Calculated properties

At the DFT-r2SCAN level, Al3Ga2OsTh3 (P-62m, hexagonal) shows a net spin moment of 0.00 μB per atom. According to PBE, for the best-conducting or the mean polarisation, InZr2C MAX phase (P63/mmc, hexagonal) (wavelength: 500, thickness: 10) has an energy of the lowest-lying plasmon mode for the most conducting or the mean polarization of 14.90 eV. According to DFT-HSE06, In2AgSe3I (P1, triclinic) has a theoretical band gap of 1.81 eV. According to r2SCAN+rVV10, Rb2GeS2 (P21/m) has an atomic volume of 30.0 A^3/atom. According to DFT-r2SCAN, Pd2SbPo (P-6m2, hexagonal) has a mass density of 10.17 g/cm3, an energy relative to competing phases of 30 meV/atom, a cohesive energy (E_coh) of 3.57 eV per atom and a density of states at the Fermi energy of 0.46 per eV per atom. At the r2SCAN+rVV10 level, Cd2SrSb2 (P-3m1, trigonal) (remark: without LO-TO splitting) shows a highest-frequency Γ mode without LO–TO splitting of 140 cm^-1. According to DFT-HSE06, CeBaNaSbO6 (F-43m, cubic) has a theoretical band gap of 3.95 eV. According to r2SCAN+rVV10, K2SiAs2 (Ibam) has a mass density of 2.94 g/cm3 and a cohesive energy (E_coh) of 3.14 eV per atom. At the r2SCAN+rVV10 with independent particles and r2SCAN+rVV10's gap, where absorption reaches 1 per μm level, Sr2SiAs2F2 (P-4m2) (remark: by direct transitions alone, 0.27 eV above the indirect gap) shows an absorption onset (α = 1 μm⁻¹) of 0.52 eV. According to DFT-HSE06, CuMgAs (P4/nmm, tetragonal) has an E_form of -0.47 eV per atom. According to PBEsol, for the best-conducting or the mean polarisation, Tl13Sr3 (Im-3m, cubic) (wavelength: 532, thickness: 10) has an energy of the lowest-lying plasmon mode for the most conducting or the mean polarization of 9.93 eV. At the r2SCAN+D4 level, β-hafnium nitride chloride shows an electron density-of-states effective mass of 3.12 m_e, a closest approach in energy of the next band to the lowest conduction band in the vicinity of the CBM of 1.24 eV, an effective electron mass mn* in the direction of lowest mass of 0.60 m_e, an energy of the next band above the CBM at the same k-point, relative to the CBM of 1.27 eV, a density of states effective mass of holes mdh of 1.30 m_e and a minimum energy spacing between the highest and second-highest valence bands near the band edge of 1.41 eV. At the DFT-r2SCAN level, TiOF2 (C2) (remark: without LO-TO splitting) shows a highest-frequency Γ mode without LO–TO splitting of 921 cm^-1. At the DFT-r2SCAN level, K3Au2C2N2 (C2/m, monoclinic) shows an E_form of -0.32 eV per atom. At the DFT-PBE level, HgPdRa (P63/mmc, hexagonal) shows a net spin moment of 0.00 μB per atom. At the r2SCAN+rVV10 level, SnCaN2 (R-3m, rhombohedral) shows a mass density of 5.98 g/cm3, an energy relative to competing phases of -132 meV/atom and a cohesive energy (E_coh) of 4.52 eV per atom.